DFT results

Compound; Space group; Case; Theory; Remark; Result
Rb2MnBr4; I4/mmm; -; PBEsol+DMFT; -; "highest long-lived on-site d-electron moment in the paramagnetic (PM) phase 4.853 μ_B; instantaneous d-shell moment (maximum over sites) 4.868 μ_B"
orthorhombic Ir4CuAl3; Fmmm, orthorhombic; -; PBEsol; -; atomic volume 13 Å³/atom
VPt2Pd; P4/mmm; neutral Pd vacancy, 32-atom cell, from the pure elements; vdW-DF2; doubtful: it includes the strain energy of another functional's geometry; formation energy E_f -0.1 eV
tetragonal Ga2Al3N4P; I-4m2, tetragonal; substitutional C impurity at the N site (C_{N}) (next to 4 Al), 1 in 20; HSE06; -; substitutional energy 3.2 eV